Calculated properties

AlInO3 [P63/mmc] | r²SCAN, averaged at 300 K | mean hole mass 2.02 mₑ
Sr2Ca4N3Cl3 [P-3m1] | r²SCAN | volume 20.2 Å³ per atom
CuC4N3 [Ima2] | derived from perturbation theory for the dielectric response (r²SCAN) | birefringence within the layers 0.162
GaCuPt4Ge [P4/mmm] | a learned potential, which relaxed it where DFT didn't | volume, as a learned potential alone relaxes it 14.77 Å³ per atom | formation energy, as a learned potential alone relaxes it -0.462 eV per atom | energy above rivals, as a learned potential alone relaxes it 6 meV per atom
Zr2Te4O11Cl2 [P-1] | DD-r²SCANH with spin-orbit coupling | excess of the least direct gap over the band gap by DD-r2SCANH 0.11 eV
RbBi2F7 [Cmcm] | r²SCAN, of the electrons alone, at long wavelengths | refractive index 1.618 | birefringence 0.048
Th2Nd3C4 [Immm] | r²SCAN | energy of formation -0.24 eV per atom
LiGeSbTe3 [P3m1] | r²SCAN+rVV10 | static permittivity 242.2
Bi2Rh2Dy2Li [P-4m2] | a learned potential, Reuss's bound at 300 K, on a structure that the potential relaxed and DFT didn't | Reuss bulk modulus at 300 K by a learned potential 91.8 GPa
CdTl2O2 [P-3m1] | HSE06 | energy of formation -0.69 eV per atom
In3AsSe3 [Pmm2] | r²SCANh | volume 29.9 Å³ per atom
double perovskite OsCrSr2O6 [R-3] | r²SCAN | density 7.19 g/cm³ | energy above competing phases -78 meV/atom | cohesive energy 5.65 eV/atom
Pb3Zr2TiO9 [P3m1] | strained cells' levels (r²SCAN, without spin-orbit coupling) | holes' deformation potential 1.0 eV
PbBe4As3 [P4/mmm] | PBEsol | resistivity at 300 K of a square wire 8 nm wide 77.2 μΩ cm
BiTh2SbN2 [Pccm] | r²SCAN | energy of formation -1.42 eV per atom
GaAg3 [Pmmn] | r²SCAN | net moment 0.00 μB per atom